{"formula": "monoclinic Cu₃InO₆Sc₂", "sg": "C2/m, monoclinic", "xc": "MACE-MPA-0+D3(BJ) (machine-learned potential)", "polycrystalline transverse sound velocity [km/s]": 2.702, "ΘD (elastic) [K]": 383.4}
{"formula": "Hg2Zn3S4Se", "sg": "Imm2", "xc": "LDA", "polycrystalline transverse sound velocity [km/s]": 2.024, "ΘD (elastic) [K]": 243.4}
{"formula": "Sc2InAl2N5", "sg": "C2/m", "xc": "PBEsol", "polycrystalline transverse sound velocity [km/s]": 5.160, "ΘD (elastic) [K]": 779.7}
{"formula": "Mn2FeCo3P3", "sg": "Amm2", "xc": "PET-OMat-S (machine-learned potential)", "polycrystalline transverse sound velocity [km/s]": 3.472, "ΘD (elastic) [K]": 516.7}